Calculated properties

At the r²SCAN level, S at the Σ11 (113)[1-10] symmetric tilt grain boundary in bcc Mo (1.01 solute atoms per nm²) (remark: this method missed its lab check) shows a segregation energy from its most stable site in bulk Mo (negative if bound) (most stable site) of -2.78 eV.